Computed values

## gas-phase reaction HfCpCl3 + SiH3OH → Hf(OSiH3)Cl3 + CpH, second reactant: a molecular model of a lone silanol, in its smallest model; surface modeled: silica
PBE0-D3(BJ)//ωB97X-D3(BJ) results
remark: not checked against measurements
activation enthalpy at 298 K relative to the separated reactants on the singlet surface: 59.0 kJ mol⁻¹

## the gas-phase reaction SiH3(NSi2H6) + H2O → SiH2(NSi2H6)(OH) + H2, NSi2H6: disilylamido
ωB97M(2)//PBE0-D3(BJ) results
remark: not checked against measurements; the barrier from the reactants' complex may be much higher
apparent enthalpy barrier of the single step at 298 K, relative to infinitely separated reactants: 134.7 kJ mol⁻¹

## gas-phase reaction HfCp(OiPr)3 → HfCp(OH)(OiPr)2 + propene
PBE0-D3(BJ) results
remark: not checked against measurements
enthalpy of activation, ΔH‡, at T = 298 K for one step: 258.1 kJ mol⁻¹
entropy change from reactants to transition state at 298 K and 1 bar, one step: 9 J/(mol K)

## gas-phase ligand exchange between SiHCl3 and Al(CH3)3 to form SiCl3CH3 and AlH(CH3)2
PBE0-D3(BJ)//ωB97X-D3(BJ) results
remark: not checked against measurements
activation enthalpy at 298 K relative to the separated reactants on the singlet surface: 61.9 kJ mol⁻¹

## gas-phase reaction AlH2(iBu) → AlH + isobutane
PBE0-D3(BJ) results
remark: not checked against measurements
enthalpy of activation, ΔH‡, at T = 298 K for one step: 284.6 kJ mol⁻¹
entropy change from reactants to transition state at 298 K and 1 bar, one step: 10 J/(mol K)

## the gas-phase reaction SiH3OCH3 → SiHOCH3 + H2
RPBE//PBE0-D3(BJ) results
remark: the same calculation in ωB97M-V missed its lab check on main-group barriers
ΔH‡ at 298 K for one step: 232.7 kJ mol⁻¹

## the gas-phase abstraction Cu(dmap)2 + H → Cu(CH3N(CH3)CHCH(CH3)O)(dmap) + H2, dmap: 1-dimethylamino-2-propoxide
PBE0-D3(BJ)//ωB97X-D3(BJ) results
remark: the same calculation in ωB97M-V missed its lab check on activation energies
activation enthalpy at 298 K relative to the separated reactants on the singlet surface: 8.4 kJ mol⁻¹

## the gas-phase reaction BH2(NEt2) → BH + HNEt2
PBE0-D3(BJ) results
remark: not checked against measurements; the saddle lies below the separated products
enthalpy of activation, ΔH‡, at T = 298 K for one step: 432.5 kJ mol⁻¹
entropy change from reactants to transition state at 298 K and 1 bar, one step: 1 J/(mol K)

## the gas-phase reaction Rh(acac)(chd) + H2 → RhH(chd) + Hacac, acac: acetylacetonato, chd: 1,3-cyclohexadiene
PBE0-D3(BJ) results
remark: not checked against measurements; the saddle lies below the separated products; oxidative addition wasn't searched
apparent enthalpy barrier of the single step at 298 K, relative to infinitely separated reactants: 91.9 kJ mol⁻¹
entropy change from separated reactants to the transition state of one step (298 K, 1 bar): -101 J/(mol K)

## gas-phase reaction AlH3(NEtMe2) + H2O → AlH2(OH)(NEtMe2) + H2
PBE0-D3(BJ) results
remark: not checked against measurements; the barrier from the reactants' complex may be much higher
apparent enthalpy barrier of the single step at 298 K, relative to infinitely separated reactants: 24.1 kJ mol⁻¹
entropy change from separated reactants to the transition state of one step (298 K, 1 bar): -156 J/(mol K)

## the gas-phase silylation BCl3 + SiH2Cl2 → BCl2SiHCl2 + HCl
ωB97M-V//ωB97X-D3(BJ) results
remark: not checked against measurements
activation enthalpy at 298 K relative to the separated reactants on the singlet surface: 187.7 kJ mol⁻¹

## gas-phase reaction SiF3(NiPr2) → SiHF3 + iPrN=CMe2
CCSD(T)//PBE0-D3(BJ) results
remark: not checked against measurements
enthalpy of activation, ΔH‡, at T = 298 K for one step: 285.2 kJ mol⁻¹

## gas-phase reaction Nb(NEtMe)5 → NbH(NEtMe)4 + MeN=CHMe
PBE0-D3(BJ) results
remark: not checked against measurements
enthalpy of activation, ΔH‡, at T = 298 K for one step: 142.7 kJ mol⁻¹
entropy change from reactants to transition state at 298 K and 1 bar, one step: -4 J/(mol K)

## the gas-phase ligand exchange Al(CH3)2Cl + Si2H6 → AlH(CH3)2 + SiH3SiH2Cl
CCSD(T)//ωB97X-D3(BJ) results
remark: not checked against measurements; the saddle lies below the separated products
activation enthalpy at 298 K relative to the separated reactants on the singlet surface: 83.5 kJ mol⁻¹

## gas-phase reaction RuF5 + SiH4 → RuHF4 + SiH3F
CCSD(T)//PBE0-D3(BJ) results
remark: not checked against measurements; the reactants first form a complex; oxidative addition wasn't searched
apparent enthalpy barrier of the single step at 298 K, relative to infinitely separated reactants: -55.8 kJ mol⁻¹

## the gas-phase ligand exchange SiCl4 + Si2H6 → SiHCl3 + SiH3SiH2Cl
ωB97M-V//ωB97X-D3(BJ) results
remark: not checked against measurements
activation enthalpy at 298 K relative to the separated reactants on the singlet surface: 180.6 kJ mol⁻¹

## gas-phase reaction Al(C2H5)2(dmap) → AlH(C2H5)(dmap) + C2H4, dmap: 1-dimethylamino-2-propoxide
RPBE//PBE0-D3(BJ) results
remark: the same calculation in ωB97M-V missed its lab check on main-group barriers
ΔH‡ at 298 K for one step: 181.4 kJ mol⁻¹

## gas-phase reaction Si(nBu)(OMe)3 → SiH(OMe)3 + C4H8, C4H8: 1-butene
r²SCAN-D4//PBE0-D3(BJ) results
remark: not checked against measurements
enthalpy of activation, ΔH‡, at T = 298 K for one step: 299.7 kJ mol⁻¹

## gas-phase reaction MoO2(tBu-amd)2 + H2 → MoO2H(tBu-amd) + HtBu-amd, tBu-amd: N,N'-di-tert-butylacetamidinato
ωB97M-V//PBE0-D3(BJ) results
remark: not checked against measurements
apparent enthalpy barrier of the single step at 298 K, relative to infinitely separated reactants: 154.7 kJ mol⁻¹
ΔG‡ (298 K, 1 bar), one step, relative to separated reactants: 194 kJ mol⁻¹
ΔG‡ (500 K, 1 bar), one step, relative to separated reactants: 221 kJ mol⁻¹
ΔG‡ (700 K, 1 bar), one step, relative to separated reactants: 248 kJ mol⁻¹

## formation of MoH(O)(SiH3O)I2 from MoO2I2 and SiH4 via gas-phase addition
r²SCAN-D4//ωB97X-D3(BJ) results
remark: not checked against measurements
activation enthalpy at 298 K relative to the separated reactants on the singlet surface: 78.9 kJ mol⁻¹

## the gas-phase reaction CrO2Cl2 + HF → CrO2FCl + HCl
ωB97M(2)//PBE0-D3(BJ) results
remark: not checked against measurements; the barrier from the reactants' complex may be much higher
apparent enthalpy barrier of the single step at 298 K, relative to infinitely separated reactants: 60.2 kJ mol⁻¹

## gas-phase reaction Mo(OEt)6 → MoH(OEt)5 + MeCHO
ωB97M(2)//PBE0-D3(BJ) results
remark: not checked against measurements
enthalpy of activation, ΔH‡, at T = 298 K for one step: 186.4 kJ mol⁻¹

## gas-phase reaction Al(dmap)(CH3)2 → Al(CH3N(CH3)CH2CH(CH2)O)(CH3) + CH4, dmap: 1-dimethylamino-2-propoxide
ωB97M-V//PBE0-D3(BJ) results
remark: this method missed its lab check on main-group barriers
ΔH‡ at 298 K for one step: 279.2 kJ mol⁻¹

## gas-phase reaction SiH2I2 → SiHI + HI
r²SCAN-D4//ωB97M-V results
remark: not checked against measurements; the saddle lies below the separated products
enthalpy of activation, ΔH‡, at T = 298 K for one step: 220.5 kJ mol⁻¹